formula & system & functional & remark & result \\
\hline
F-for-O substitution in amorphous Ga-Zn oxide with 5 Ga to every 1 Zn & at an O site originally bonded to Ga at 1.84 Å, Ga at 1.86 Å, Zn at 2.03 Å, Fermi level at the conduction band minimum, against ½F2 and ½O2 & r²SCAN & a learned potential made the glass; not checked against measurements; one site in one model; it settled at another place or with other bonds & formation energy of the defect in the +1 charge state -0.20 eV \\
La on Si's site near the interface of SiO2 on the polar faces of 4H-SiC & 0.9 Å into the 4H-SiC from interface 2, the C face, (000-1), of 4H-SiC against SiO2, at a site bonded to 4 C, Fermi level at the VBM of 4H-SiC, against double hcp La and Si & HISS & one site in one model; includes a wider rearrangement of the stack; a hybrid's energy for a metal is a doubtful reference; not checked against measurements & formation energy, charge state +1 4.02 eV; formation energy, charge state 0 4.93 eV; formation energy, charge state -1 7.10 eV \\
cyclo-C(CC)CHCHCHCH adsorbed on the Al/Ru-terminated RuAl(110) surface & - & r2SCAN+rVV10//rev-vdW-DF2 & the same calculation in rev-vdW-DF2 missed its lab check; the slab's lower magnetic state isn't used & reaction energy of formation from gaseous CH$_{4}$ and gaseous H$_{2}$ 8.15 eV \\
CH$_{2}$CCHCCH$_{2}$ on Al/Cu-terminated η2-CuAl(001) (axis setting b < c < a) & - & RPBE//rev-vdW-DF2 & the same calculation in rev-vdW-DF2 missed its lab check & reaction energy of formation from gaseous CH$_{4}$ and gaseous H$_{2}$ 7.00 eV \\
CHCH2NH2 adsorbed on Co/Si-terminated CoSi2(110) & - & optB88-vdW//rev-vdW-DF2 & the same calculation in rev-vdW-DF2 missed its lab check & energy of formation from CH$_{4}$(g), NH$_{3}$(g) and H$_{2}$(g) 0.98 eV \\
adsorbed CH$_{2}$OH on Ir(111) bearing 1.9 preadsorbed 1,1,1,5,5,5-hexafluoroacetylacetonate (hfac) groups per nm² & 1.61 nm² cell, hfac: hexafluoroacetylacetonate & r2SCAN+rVV10//rev-vdW-DF2 & the same calculation in rev-vdW-DF2 missed its lab check on clean surfaces & energy of formation from CH$_{4}$(g), H$_{2}$O(g) and H$_{2}$(g) 0.63 eV \\
F on O's site in amorphous In-Zn oxide (In:Zn = 1:2) & at an O site originally bonded to Zn at 1.95 Å, In at 2.15 Å, In at 2.23 Å, Zn at 2.46 Å, In at 2.48 Å, Fermi level at the conduction band minimum, against ½F2 and ½O2 & HSE06 (relaxed in HSE06) & a learned potential made the glass; not checked against measurements; one site in one model & formation energy of the defect in the +1 charge state -1.84 eV \\
F_O defect in a-In-Ga-Zn-O with a cation ratio of In:Ga:Zn = 3:2:1 & at an O site originally bonded to Ga at 1.87 Å, Zn at 2.04 Å, Zn at 2.09 Å, In at 2.10 Å, Fermi level at the conduction band minimum, against ½F2 and ½O2 & r²SCAN & a learned potential made the glass; not checked against measurements; one site in one model; includes a lasting rearrangement of the glass & formation energy of the defect in the +1 charge state -1.06 eV \\
OH adsorbed on (321)-oriented molybdenum after prior adsorption of 2.4 C₅H₅ groups per nm² & 1.67 nm² cell & optB88-vdW//rev-vdW-DF2 & the same calculation in rev-vdW-DF2 missed its lab check on clean surfaces; the layer rearranges into a lower form than its reference & reaction energy of formation from gaseous H$_{2}$O and gaseous H$_{2}$ -1.68 eV \\
In on the As site near the interface of HfO$_{2}$ on In-terminated InAs(001) & 5.0 Å into the InAs from interface 2, the lower cation-terminated (001) face of InAs against HfO2, at a site bonded to 4 In, Fermi level at the VBM of InAs, against tetragonal In and grey As & HISS & one site in one model; a hybrid's energy for a metal is a doubtful reference; not checked against measurements & formation energy, charge state +2 2.40 eV; formation energy, charge state +1 2.39 eV; formation energy, charge state 0 2.66 eV; formation energy, charge state -1 3.21 eV; formation energy, charge state -2 4.12 eV \\
V_O defect in the interface region of Al$_{2}$O$_{3}$ on Si(001) & 0.5 Å into the amorphous Al2O3 from interface 2, the lower (001) face of Si against Al2O3, at a site bonded to 1 Al + 1 Si, Fermi level at the VBM of Si, against O2 molecules & r²SCAN & one site in one model; includes a wider rearrangement of the stack; not checked against measurements & formation energy, charge state +1 6.25 eV \\
B(ads) on Rh(211) predosed with B to 11.2 atoms per nm² & 1.78 nm² cell & RPBE//rev-vdW-DF2 & the same calculation in rev-vdW-DF2 missed its lab check on clean surfaces & reaction energy of formation from gaseous BH$_{3}$ and gaseous H$_{2}$ -1.05 eV \\
adsorbed COOH on Ru(0001) bearing 1.3 preadsorbed 1,1,1,5,5,5-hexafluoroacetylacetonate (hfac) groups per nm² & 1.59 nm² cell, hfac: hexafluoroacetylacetonate & rev-vdW-DF2 & this method missed its lab check on clean surfaces & energy of formation from H$_{2}$O(g), CH$_{4}$(g) and H$_{2}$(g) 0.93 eV \\
CH$_{3}$NCH on Pt(111) & - & RPBE//rev-vdW-DF2 & the same calculation in rev-vdW-DF2 missed its lab check & energy of formation from CH$_{4}$(g), NH$_{3}$(g) and H$_{2}$(g) 2.76 eV \\
oxygen adatom on Si-terminated Mo$_{3}$Si(110) bearing 14.8 preadsorbed oxygen atoms per square nanometre & 1.35 nm² cell & rev-vdW-DF2 & this method missed its lab check on clean surfaces; the surface itself rearranges; the layer rearranges into a higher form than its reference, and a lower one may exist; the layer has a lower arrangement that the search missed & reaction energy of formation from gaseous H$_{2}$O and gaseous H$_{2}$ -0.59 eV; adsorption energy difference from the bare surface (positive if weaker) 0.07 eV \\
SiH$_{2}$Cl adsorbed on the CH$_{3}$-precovered Si-terminated NbSi$_{2}$(10$\bar{1}$2) surface (7.8 CH$_{3}$/nm²) & 1.53 nm² cell & rev-vdW-DF2 & this method missed its lab check on clean surfaces; the surface itself rearranges; the layer rearranges into a higher form than its reference, and a lower one may exist; may include a further rebuilding of the surface & energy of formation from SiH$_{4}$(g), HCl(g) and H$_{2}$(g) -1.10 eV; adsorption energy difference from the bare surface (positive if weaker) 0.69 eV \\
F at an interstitial site in amorphous Ga-Zn oxide (Ga:Zn = 1:2 at. ratio) & at a site where it rests at charge -1 as a fluoride ion, with F bonded to Ga at 1.96 Å, Zn at 2.05 Å, Zn at 2.42 Å, Fermi level at the conduction band minimum, against ½F2 & HISS & a learned potential made the glass; not checked against measurements; one site in one model & formation energy of the defect in the -1 charge state -3.85 eV \\
Co(NO)(ads) on (Al,Co)-terminated CoAl(110) with O preadsorbed at 11.0 nm⁻² & 0.91 nm² cell & RPBE//rev-vdW-DF2 & the same calculation in rev-vdW-DF2 missed its lab check on clean surfaces; may include the slab's own magnetism & formation energy relative to Co(s), NH$_{3}$(g), H$_{2}$O(g) and H$_{2}$(g) 2.84 eV \\
Cl interstitial in amorphous InGaZnO$_{4}$ & at a site where it rests at charge -1 as a chloride ion, with Cl bonded to Zn at 2.42 Å, Zn at 2.45 Å, Fermi level at the conduction band minimum, against ½Cl2 & DD-PBE0 & a learned potential made the glass; not checked against measurements; one site in one model; includes a lasting rearrangement of the glass & formation energy of the defect in the -1 charge state -1.34 eV \\
SiHCl$_{2}$ on the Si-terminated PtSi(011) surface (axes b < a < c) with a precoverage of 15.8 Si per nm² & 1.58 nm² cell & rev-vdW-DF2 & this method missed its lab check on clean surfaces; the surface itself rearranges; the layer rearranges into a higher form than its reference, and a lower one may exist; the search may have missed a lower arrangement of the layer & energy of formation from HCl(g), SiH$_{4}$(g) and H$_{2}$(g) -2.49 eV; adsorption energy difference from the bare surface (positive if weaker) 0.14 eV \\
interstitial O near the a-La$_{2}$O$_{3}$/a-SiO$_{2}$ interface & 1.8 Å into the amorphous La2O3 from interface 1, bonded to 4 La at charge +2, bonded to 4 La at charge -2, Fermi level at the VBM of amorphous La2O3, against O2 molecules & HISS & one site in one model; the defect moves or rebonds away from this site; not converged with the cell's size; its depth differs with its charge; not checked against measurements & formation energy, charge state +2 -4.07 eV \\
As_Ga near the interface of Al$_{2}$O$_{3}$-capped, cation-terminated In$_{0.5}$Ga$_{0.5}$As(001) & 9.3 Å into the In0.5Ga0.5As from interface 2, the lower cation-terminated (001) face of In0.5Ga0.5As against Al2O3, at a site bonded to 4 As, Fermi level at the VBM of In0.5Ga0.5As, against grey As and α-Ga & r²SCAN & one site in one model; not checked against measurements & formation energy, charge state +2 2.07 eV; formation energy, charge state +1 1.95 eV; formation energy, charge state 0 2.17 eV \\
interstitial O$_{2}$ in amorphous In-Ga-O (In:Ga = 1:5) & at a site beside a void where it rests at charge 0 as a triplet O2 molecule, with O bonded to no metal, and O bonded to no metal, Fermi level at the conduction band minimum, against O2 gas & HISS & a learned potential made the glass; not checked against measurements, and a related check on crystals missed; without dispersion; one site in one model & formation energy of the defect in the 0 charge state 0.64 eV; formation energy of the defect in the -1 charge state -0.28 eV; formation energy of the defect in the -2 charge state -1.48 eV \\
CH$_{3}$C(CH$_{2}$)NCHCHNC(CH$_{3}$)CH$_{3}$ on Al-terminated NiAl(100) & - & optB88-vdW//rev-vdW-DF2 & the same calculation in rev-vdW-DF2 missed its lab check & energy of formation from CH$_{4}$(g), NH$_{3}$(g) and H$_{2}$(g) 4.55 eV \\